formula  space group  functional  field gradient Vzz (Ir) [×10²¹ V/m²]  field gradient's asymmetry (Ir)  quadrupole coupling size (Ir) [MHz]  highest NQR line (Ir) [MHz]
Nb₁₄IrGa  Cmmm, #65  r²SCAN  13.6  0.26  268  136